DFT results

[r2SCAN + SOC] VCu5Al2 (P4/mmm): orbital moment of V for c-axis magnetisation = -0.010 μB, V orbital moment for magnetization along the a axis = -0.021 μB
[r²SCAN] YNiGe2 (Cmcm): ⟨V_Bader⟩(Y) = 15.7 Å³, ⟨V_Bader⟩(Ni) = 14.5 Å³, ⟨V_Bader⟩(Ge) = 20.1 Å³